Simulation summary

1. rhombohedral BaPtTl2 (R-3m): r2SCAN+rVV10 mass per unit volume 10.64 g cm⁻³, cohesive energy (E_coh) 3.65 eV per atom, density of states at the Fermi level 0.925 per eV per atom
2. rhombohedral ordered SrSe0.5S0.5 (R-3m): HSEsol V/N 28.2 Å3/atom
3. tetragonal CdAu2O4 (I41/a): r2SCAN+rVV10 mass per unit volume 10.81 g cm⁻³, E_hull (compound itself excluded from the hull) -132 meV per atom, cohesive energy (E_coh) 3.54 eV per atom
4. monoclinic BiMnF8 (C2): r2SCAN+U+rVV10 site magnetic moment (max.) 3.13 μ_B, saturation magnetic polarisation J_s 0.00 T, energy advantage of parallel spin alignment over the best alternative arrangement -8 meV per magnetic atom